Simulation summary

Formula & Case & Theory & Remark & Change in adsorption energy relative to the clean surface (positive = weaker binding) [eV] \\
\hline
Al(CH$_{3}$)$_{2}$Cl on Al-terminated Al$_{3}$Ti(110) with 3.6 preadsorbed CH$_{3}$CH(CH$_{3}$)O per nm² & 1.4 nm² cell & r²SCAN+rVV10//rev-vdW-DF2 & the same calculation in rev-vdW-DF2 missed its lab check on clean surfaces; the layer rearranges into a higher form than its reference, and a lower one may exist; an adsorbed state may be short-lived; an adsorbate has partly split; it binds differently on the clean surface & 0.02 \\